Compound, Theory, Result
α-ThSi2-type LaSi₂, DFT-r2SCAN, shear modulus of elasticity 42 GPa; Young's modulus 107 GPa
"HfW₂(111) on a CoSi₂(110) substrate, lattice match 2", r²SCAN+rVV10, interface separation energy 4.99 J/m²; smallest cross-interface atomic separation 2.38 Å; work function of HfW₂ minus that of CoSi₂ -1.30 eV